Formula & Space group & Functional & Remark & Direct absorption onset at α = 1 μm⁻¹ [eV] & Theoretical absorption edge offset above E$_{g}$ [eV] & Direct absorption onset at α = 10 μm⁻¹ [eV] & 589 nm absorption coefficient due to k-conserving transitions [per μm] & Ideal PCE at 0.5 μm absorber thickness (direct transitions only) [%] \\
\hline
C6H9NO4 & P212121 & r2SCAN+rVV10 shifted to the HSE06 gap & - & 6.20 & 0.11 & 6.65 & 0.00 & 0.0 \\
triclinic C$_{14}$H$_{14}$N$_{2}$O$_{5}$ & P-1, #2 & r2SCAN+rVV10 shifted to the HSE06 gap & - & 3.70 & 0.32 & 3.97 & 0.00 & 0.8 \\
rhombohedral Na$_{4}$PrEr$_{3}$S$_{8}$ & R-3m, #166 & r2SCAN shifted to the HSE06 gap & 4f levels left out & 3.81 & 0.65 & 3.98 & 0.00 & 0.9 \\
monoclinic anhydrous oxalic acid & P2$_{1}$/c, #14 & r2SCAN+rVV10 shifted to the HSE06 gap & - & 5.32 & 0.33 & 5.61 & 0.00 & 0.0 \\
orthorhombic RbNaMo$_{3}$O$_{10}$ & Pnma, #62 & r2SCAN shifted to the HSE06 gap & - & 4.48 & 0.18 & 4.65 & 0.00 & 0.0 \\
columbite-type MgV2O6 & Pbcn & r2SCAN shifted to the HSE06 gap & - & 3.62 & 0.06 & 3.77 & 0.00 & 0.8 \\
monoclinic ZnSO$_{4}$·H$_{2}$O & C2/c, #15 & r2SCAN shifted to the HSE06 gap & - & 7.90 & 1.27 & 8.71 & 0.00 & 0.0 \\
orthorhombic LiGd$_{4}$AuO$_{8}$ & Cmmm, #65 & r2SCAN shifted to the HSE06 gap & - & 4.54 & 0.91 & 5.22 & 0.00 & 0.1 \\
monoclinic C$_{13}$H$_{9}$ClF$_{5}$N & Pc, #7 & r2SCAN+rVV10 shifted to the HSE06 gap & - & 5.43 & 0.13 & 5.49 & 0.00 & 0.0 \\
monoclinic LiPb$_{2}$IO$_{6}$ & C2/m, #12 & r2SCAN shifted to the HSE06 gap & - & 4.35 & 0.24 & 4.72 & 0.00 & 0.0 \\
rhombohedral TlAg$_{2}$GaF$_{6}$ & R-3, #148 & r2SCAN shifted to the HSE06 gap & - & 4.49 & 0.03 & 4.87 & 0.00 & 0.0 \\
FePO4 & Pna21 & r2SCAN+U shifted to the HSE06 gap & - & 4.38 & 0.00 & 4.49 & 0.00 & 0.0 \\